Computed values

Crystal & System & Method & Remark & Result \\
\hline
perovskite SrTiO3 with 1 La for Sr and 1 N for O in 8 formula units & lowest arrangement found, stress-free, space group P1 & PBEsol & not checked against measurements & min. optical phonon freq. at Γ (40 atoms/cell, no NAC) 49 cm-1; max. optical phonon freq. at Γ (40-atom cell, no NAC) 843 cm-1 \\
TiO$_{2}$ in the rutile structure & (001)-oriented film, in-plane lattice constants fixed to those of SnO$_{2}$, space group I$\bar{4}$ & PBEsol & not checked against measurements & min. optical phonon freq. at Γ (24 atoms/cell, no NAC) 62 cm-1; max. optical phonon freq. at Γ (24-atom cell, no NAC) 763 cm-1 \\
rutile-structured TiO$_{2}$ with 1 aluminum substituted for titanium and 1 interstitially incorporated hydrogen per 8 formula units & lowest-energy arrangement considered, +2% biaxial epitaxial strain, (110) film, SG P1 & PBEsol & not checked against measurements & min. optical phonon freq. at Γ (25 atoms/cell, no NAC) 65 cm-1; max. optical phonon freq. at Γ (25-atom cell, no NAC) 3263 cm-1 \\
rutile TiO$_{2}$ with 2 Bi_Ti and 1 V_O per 16-f.u. cell & energetically most favorable arrangement found, stress-free monoclinic cell (Cm) & PBEsol & not checked against measurements; the rutile cell can't hold a distortion that may lower it & min. optical phonon freq. at Γ (47 atoms/cell, no NAC) 38 cm-1; max. optical phonon freq. at Γ (47-atom cell, no NAC) 838 cm-1 \\
Zn-doped rutile TiO$_{2}$ with 2 Zn replacing Ti and 2 O vacancies per 8 formula units & most stable of the configurations tested, unstressed, P1 space group & PBEsol & not checked against measurements; the rutile cell is probably only metastable & min. optical phonon freq. at Γ (22 atoms/cell, no NAC) 75 cm-1; max. optical phonon freq. at Γ (22-atom cell, no NAC) 854 cm-1 \\
rutile TiO$_{2}$/HfO$_{2}$ (100) superlattice & layers alternately 2 and 2 cation planes thick, stress-free, Pc space group & PBEsol & not checked against measurements & min. optical phonon freq. at Γ (24 atoms/cell, no NAC) 76 cm-1; max. optical phonon freq. at Γ (24-atom cell, no NAC) 813 cm-1 \\
anatase TiO2 & (001) film at -1% biaxial strain, space group I41/amd & PBEsol & not checked against measurements & min. optical phonon freq. at Γ (24 atoms/cell, no NAC) 67 cm-1; max. optical phonon freq. at Γ (24-atom cell, no NAC) 824 cm-1 \\
rock-salt BeO & stress-free, space group Fm-3m & PBEsol & not checked against measurements; the rock-salt cell is probably only metastable & min. optical phonon freq. at Γ (16 atoms/cell, no NAC) 130 cm-1; max. optical phonon freq. at Γ (16-atom cell, no NAC) 952 cm-1 \\
perovskite SrTiO3 with 1 Ga for Ti and 1 F for O in 8 formula units & lowest arrangement found, stress-free, space group Pm & PBEsol & not checked against measurements; its symmetry isn't settled & min. optical phonon freq. at Γ (40 atoms/cell, no NAC) 22 cm-1; max. optical phonon freq. at Γ (40-atom cell, no NAC) 823 cm-1 \\
a (001) superlattice of perovskite SrTiO3 and CaHfO3 & 1 and 1 cation planes in turn, stress-free, space group Pc & PBEsol & not checked against measurements & min. optical phonon freq. at Γ (40 atoms/cell, no NAC) 61 cm-1; max. optical phonon freq. at Γ (40-atom cell, no NAC) 821 cm-1 \\
rutile TiO2 & (101) film strained 25% of the way to the lattice of RhO2, space group P21/c & PBEsol & not checked against measurements; its symmetry isn't settled & min. optical phonon freq. at Γ (24 atoms/cell, no NAC) 7 cm-1; max. optical phonon freq. at Γ (24-atom cell, no NAC) 800 cm-1 \\
perovskite polymorph of CaZrO$_{3}$ & orthorhombic Pnma film, (001) epitaxy, isotropic in-plane strain 0% & PBEsol & not checked against measurements & min. optical phonon freq. at Γ (20 atoms/cell, no NAC) 86 cm-1; max. optical phonon freq. at Γ (20-atom cell, no NAC) 760 cm-1 \\
perovskite CaTiO3 & (110) film at -2% biaxial strain, space group Pnma & PBEsol & not checked against measurements & min. optical phonon freq. at Γ (20 atoms/cell, no NAC) 33 cm-1; max. optical phonon freq. at Γ (20-atom cell, no NAC) 814 cm-1 \\
Al/V co-substituted rutile TiO$_{2}$ (1 Al and 1 V per 8 f.u., each replacing one Ti) & most stable of the configurations tested, unstressed, P1 space group & PBEsol & not checked against measurements & min. optical phonon freq. at Γ (24 atoms/cell, no NAC) 95 cm-1; max. optical phonon freq. at Γ (24-atom cell, no NAC) 834 cm-1 \\
perovskite-phase BaTiO$_{3}$ with Zr occupying 7 of the Ti sites in 8 formula units & space group P1, single quasi-random configuration, relaxed stress-free cell & PBEsol & not checked against measurements & min. optical phonon freq. at Γ (40 atoms/cell, no NAC) 29 cm-1; max. optical phonon freq. at Γ (40-atom cell, no NAC) 799 cm-1 \\
perovskite NdLuO3 & stress-free, space group Pnma & PBEsol & not checked against measurements & min. optical phonon freq. at Γ (20 atoms/cell, no NAC) 69 cm-1; max. optical phonon freq. at Γ (20-atom cell, no NAC) 644 cm-1 \\
rutile TiO$_{2}$ with 1 Ti replaced by Sc and 1 O by F in a supercell of 16 formula units & energetically most favorable arrangement found, stress-free monoclinic cell (Cm) & PBEsol & not checked against measurements & min. optical phonon freq. at Γ (48 atoms/cell, no NAC) 31 cm-1; max. optical phonon freq. at Γ (48-atom cell, no NAC) 806 cm-1 \\
rutile TiO$_{2}$ with 1 Ti replaced by La and 1 O by F in a supercell of 8 formula units & most stable of the configurations tested, unstressed, P1 space group & PBEsol & not checked against measurements; the rutile cell is partly reconstructed & min. optical phonon freq. at Γ (24 atoms/cell, no NAC) 79 cm-1; max. optical phonon freq. at Γ (24-atom cell, no NAC) 816 cm-1 \\
anatase polymorph of TiO$_{2}$ with 1 Y and 1 Sb incorporated substitutionally at Ti sites for every 8 formula units & most stable of the configurations tested, unstressed, P1 space group & PBEsol & not checked against measurements & min. optical phonon freq. at Γ (24 atoms/cell, no NAC) 52 cm-1; max. optical phonon freq. at Γ (24-atom cell, no NAC) 879 cm-1 \\
rutile-structured TiO$_{2}$ with 2 scandium substituted for titanium and 2 interstitially incorporated hydrogen per 8 formula units & most stable of the configurations tested, unstressed, P1 space group & PBEsol & not checked against measurements & min. optical phonon freq. at Γ (26 atoms/cell, no NAC) 101 cm-1; max. optical phonon freq. at Γ (26-atom cell, no NAC) 3098 cm-1 \\
rutile TiO2 with 1 Sc for Ti and 1 Cl for O in 8 formula units & lowest arrangement found, stress-free, space group Cm & PBEsol & not checked against measurements & min. optical phonon freq. at Γ (24 atoms/cell, no NAC) 67 cm-1; max. optical phonon freq. at Γ (24-atom cell, no NAC) 790 cm-1 \\
Be-alloyed rock-salt MgO containing 1 Be in place of Mg per 16 formula units & coherent (111) epilayer on VN substrate, SG Cm & PBEsol & not checked against measurements & min. optical phonon freq. at Γ (32 atoms/cell, no NAC) 206 cm-1; max. optical phonon freq. at Γ (32-atom cell, no NAC) 693 cm-1 \\
rutile TiO2 with 1 La for Ti and 1 Sb for Ti in 8 formula units & lowest arrangement found, stress-free, space group C2 & PBEsol & not checked against measurements; the rutile cell is partly reconstructed; functionals give different forms of the rutile cell & min. optical phonon freq. at Γ (24 atoms/cell, no NAC) 62 cm-1; max. optical phonon freq. at Γ (24-atom cell, no NAC) 813 cm-1 \\
perovskite-phase CaTiO$_{3}$ with Hf occupying 1 of the Ti sites in 8 formula units & stress-free P1 structure & PBEsol & not checked against measurements & min. optical phonon freq. at Γ (40 atoms/cell, no NAC) 79 cm-1; max. optical phonon freq. at Γ (40-atom cell, no NAC) 814 cm-1 \\
perovskite superlattice with SrTiO$_{3}$ and LaScO$_{3}$ layered parallel to the (111) plane & alternating 3 and 1 cation planes, zero stress, space group P1 & PBEsol & not checked against measurements & min. optical phonon freq. at Γ (40 atoms/cell, no NAC) 48 cm-1; max. optical phonon freq. at Γ (40-atom cell, no NAC) 800 cm-1 \\
TiO$_{2}$ (rutile phase, 8-f.u. supercell, 1 Ti replaced with Sn) & (001) film, 0% epitaxial strain, C2/m structure & PBEsol & not checked against measurements & min. optical phonon freq. at Γ (24 atoms/cell, no NAC) 36 cm-1; max. optical phonon freq. at Γ (24-atom cell, no NAC) 788 cm-1 \\
perovskite SrTiO$_{3}$ with 2 In substituting for Ti and 1 O vacancy per 4 formula units & energetically most favorable arrangement found, stress-free monoclinic cell (Cm) & PBEsol & not checked against measurements & min. optical phonon freq. at Γ (19 atoms/cell, no NAC) 40 cm-1; max. optical phonon freq. at Γ (19-atom cell, no NAC) 788 cm-1 \\
rutile-structured TiO$_{2}$ with 1 nitrogen substituted for oxygen and 1 interstitially incorporated hydrogen per 16 formula units & energetically most favorable arrangement found, stress-free monoclinic cell (Cm) & PBEsol & not checked against measurements; the rutile cell can't hold a distortion that may lower it & min. optical phonon freq. at Γ (49 atoms/cell, no NAC) 57 cm-1; max. optical phonon freq. at Γ (49-atom cell, no NAC) 3154 cm-1 \\
perovskite polymorph of SrSnO$_{3}$ & (111) film, +2% epitaxial strain, P21/c structure & PBEsol & not checked against measurements & min. optical phonon freq. at Γ (20 atoms/cell, no NAC) 92 cm-1; max. optical phonon freq. at Γ (20-atom cell, no NAC) 681 cm-1 \\
rutile TiO$_{2}$/GeO$_{2}$ (100) superlattice & 2 and 1 cation planes in turn, stress-free, space group Pnnm & PBEsol & not checked against measurements & min. optical phonon freq. at Γ (36 atoms/cell, no NAC) 76 cm-1; max. optical phonon freq. at Γ (36-atom cell, no NAC) 805 cm-1 \\
perovskite CaTiO$_{3}$ with 1 Ga_Ti and 1 Nb_Ti substitutions in 8 formula units & most stable of the configurations tested, unstressed, P1 space group & PBEsol & not checked against measurements & min. optical phonon freq. at Γ (40 atoms/cell, no NAC) 63 cm-1; max. optical phonon freq. at Γ (40-atom cell, no NAC) 815 cm-1 \\
rock-salt MgO with 1 Be for Mg in 16 formula units & (111) film clamped to the lattice of NbN, space group Cm & PBEsol & not checked against measurements & min. optical phonon freq. at Γ (32 atoms/cell, no NAC) 165 cm-1; max. optical phonon freq. at Γ (32-atom cell, no NAC) 762 cm-1 \\